Computed values

Formula  Symmetry  Theory  Result
hexagonal lanthanum nickel antimonide LaNiSb  P63/mmc, #194  DFT (PBEsol)  density of electronic states g(E) within roughly 0.2 eV on either side of the Fermi level 0.506 states/eV per atom; unscreened plasma energy averaged over polarisation directions 2.091 eV; Drude plasma frequency for light polarized in the basal plane 2.414 eV; intraband plasma frequency ωp (E ∥ c) 1.207 eV; product of resistivity and electron mean free path, averaged over directions 42.12 10⁻¹⁶ Ω m²; ρλ perpendicular to the c-axis 33.20 10⁻¹⁶ Ω m²
cubic Mn-Fe-Pt-Ga compound MnFePtGa  F-43m, #216  DFT (PBEsol)  density of electronic states g(E) within roughly 0.2 eV on either side of the Fermi level 0.665 states/eV per atom; ⟨vF⟩ 1.823 10⁵ m/s; spin polarization near the Fermi level 71.28 %; arithmetic mean of the Voigt and Reuss shear moduli 64.13 GPa; Young's modulus E in the Hill approximation 174.9 GPa; C11 245.5 GPa
hexagonal Ni-Au compound NiAu3  P63/mmc, #194  HSE06 hybrid DFT  density of electronic states g(E) within roughly 0.2 eV on either side of the Fermi level 0.330 states/eV per atom
tetragonal Y-Mo compound YMo5  P4/mmm, #123  r2SCAN meta-GGA  density of electronic states g(E) within roughly 0.2 eV on either side of the Fermi level 0.764 states/eV per atom; unscreened plasma energy averaged over polarisation directions 5.553 eV; Drude plasma frequency for light polarized in the basal plane 6.189 eV; intraband plasma frequency ωp (E ∥ c) 3.987 eV; product of resistivity and electron mean free path, averaged over directions 9.119 10⁻¹⁶ Ω m²; ρλ perpendicular to the c-axis 7.200 10⁻¹⁶ Ω m²